Computed values

Mo in place of one Si atom 5.3 Å below the Si-terminated ZrSi2(021) surface, axes c < a < b, Mo relaxes off the site / RPBE on rescaled rev-vdW-DF2 geometries (remark: the same calculation in rev-vdW-DF2 missed its lab check on pure metals) / substitution energy (Mo taken from solid Mo, Si returned to solid Si) 2.48 eV